Crystal	Symmetry	Case	Method	Calculated band gap E$_{g}$ [eV]
TaW$_{2}$S$_{4}$	C2/m	-	WC	0.0
CuSc$_{2}$O	R3m	-3% (0001) biaxial strain	r2SCAN+rVV10	0.0
RhIrCu$_{6}$	P4/mmm	-	HISS	0.0
Ca2Rh3As	R-3m	-0.5% biaxial strain in the (0001) plane	HSE06	0.0